DFT results

When an N atom (bonded to 2 C, and to Ga of the surface) of intact adsorbed pyridine on bare GaN (101̄0) substrate (coverage 1.01 per nm²) is calculated with r2SCAN on r2SCAN+rVV10 geometries, the ground-state Bader charge of N is -1.37 e.